Calculated properties

We ran HISS on Co₂NiRu₅Ge₂Si₆ [P1, #1] (remark: doubtful: it includes the strain energy of another functional's geometry) and found that its CoNi₃GeSi₃–CoRu₃GeSi₃ mixing energy (R3 endmembers as reference) is 46.03 meV/atom.